{"formula": "Hf2ON2", "sg": "C2/c", "xc": "derived from evGW0 from r2SCAN and from G0W0@r2SCAN", "quasiparticle gap opening in evGW₀ relative to one-shot G₀W₀ [eV]": 0.12}